Computed values

optB88-vdW//r2SCAN+rVV10 gives the reaction HfCl4 → HfCl3* + Cl* at a full inhibitor layer of aniline (bound by aniline → aniline*; 3.3 per nm²), less one molecule per cell, on amorphous HfO2 with 6.7 F per nm² (1.19 nm² cell) (remark: not checked against measurements; in the adsorbed product the ligand only bridges to the surface; one patch of a glass that a learned potential made; the slab has a lower form) a ΔE_rxn (separated reactants → adsorbed products) of -1.72 eV.
optB88-vdW//r2SCAN+rVV10 predicts that the reaction [C6H6N]* + WF6 → F* + [C6H6N]WF5* at a full inhibitor layer of aniline (bound by aniline → C6H6N* + ½ H2; 2.7 per nm²) on pristine W(110) (1.48 nm² surface unit cell) (remark: not checked against measurements) has a ΔE_rxn (separated reactants → adsorbed products) of -0.93 eV.